First-principles data

Q: What does DFT-r2SCAN give for the V_Ga(H)_2 defect near the interface of an Al2O3 overlayer on GaN(0001) (0.8 Å deep in GaN, interface 1, Ga-face (0001) GaN/Al2O3) (remark: one site in one model; a metastable level in HSE06; the same calculation in HSE06 missed its lab check)?
A: The thermodynamic charge-state transition energy (0/-1) from the valence band top of GaN is 0.48 eV.